Crystal  Symmetry  System  Functional  Remark  Result
monoclinic hafnium oxide  -  technetium on the hafnium site, μ$_{tot}$(q = +2) = 1 μB, μ$_{tot}$(q = +1) = 2 μB  DD-r2SCAN  the host also self-traps holes; such barriers missed their lab check, and real ones can be far lower  ΔE$_b$ for hole capture, q = +1 (classical, from potential energy curves along the configuration coordinate) 0.03 eV; hole capture barrier from Marcus theory (initial charge state +1) 0.02 eV
ordered Hf$_{0.5}$Zr$_{0.5}$O$_2$  Pc  yttrium on the hafnium site, spin magnetic moments of 2 and 1 μB in charge states +1 and 0, respectively, metastable in charge state 0  r2SCAN  the same atoms are lower as another defect; one charge would lose its carrier to a band; the host also self-traps holes; from an extrapolated curve; such barriers missed their lab check, and real ones can be far lower  ΔE$_b$ for hole capture, q = 0 (classical, from potential energy curves along the configuration coordinate) 0.20 eV; hole capture barrier from Marcus theory (initial charge state 0) 0.20 eV